First-principles data

r2SCAN run on Ru4AlGe3 (space group R3), (2-1-13) surface finished: surface energy = 1.98 J/m²
r²SCAN+rVV10 run on strontium copper tellurate (space group I4/m) finished: electrons' distance to the next band at their edge = 4.31 eV, holes' least distance to the next band, among the states near their edge = 0.71 eV, hole mass in the lightest direction = 0.85 mₑ, hole mass in the heaviest direction = 3.03 mₑ, distance from the holes' edge to the other spin's = 0.28 eV, holes' distance to the next band at their edge = 0.81 eV